Calculated properties

crystal; symmetry; case; functional; remark; surface energy γ [J m⁻²]
V8Mo3; C2/m; (100) surface, 10.7 Å film; PBEsol; -; 3.18
Au₃In₂Pd₄ (100) surface; C2/m, monoclinic; 8.3 Å thick; HSE06; doubtful: it includes the strain energy of another functional's geometry; 1.28
Au₃Hf₂ (101) surface; P4/nmm, tetragonal; 10.2 Å thick; HSE06; doubtful: it includes the strain energy of another functional's geometry; 2.04
Fe₂O₃Pr₂Se₂ (100) surface; I4/mmm, tetragonal; 3.9 Å thick; PBEsol+SOC; -; 0.70
AgCu2AuSn2; Cmcm; (010) surface, 12.6 Å film; PBEsol; -; 0.72
Ni₈Ta₅ (101̄1) surface; R3̄m, rhombohedral; 12.2 Å thick; HSE06; doubtful: it includes the strain energy of another functional's geometry; 2.61
AsSc₂ (001) surface; P4/nmm, tetragonal; 22.3 Å thick; MACE-MPA-0 (machine-learned potential); -; 1.08
HfNTi (112̄0) surface; P3m1, trigonal; 9.3 Å thick; HSEsol; doubtful: it includes the strain energy of another functional's geometry; 2.51
AlCsSe₂ (001) surface; C2/c, monoclinic; 5.5 Å thick; PBEsol; -; 0.44
O₃SrTi (010) surface; P2₁/m, monoclinic; 5.8 Å thick; WC; doubtful: it includes the strain energy of another functional's geometry; 0.94
AgInZrTe3; P21/m; (010) surface, 4.1 Å film; HISS; doubtful: it includes the strain energy of another functional's geometry; 0.23
Ba₄LaO₅ (100) surface; I4, tetragonal; 8.5 Å thick; SevenNet-l3i5 (machine-learned potential); -; 0.24
Y4Au5In; P4/mmm; (110) surface, 10.0 Å film; HSE03; doubtful: it includes the strain energy of another functional's geometry; 0.89
Bi₂SSc₂Sr₂ (100) surface; I4/mmm, tetragonal; 7.3 Å thick; r²SCAN; -; 0.65
AlCuLaSi₂ (100) surface; I4̄m2, tetragonal; 8.1 Å thick; r2SCAN+SOC; -; 1.09
Ag₂BaS₂Se₂Sn (100) surface; C2, monoclinic; 4.1 Å thick; PBEsol; -; 0.32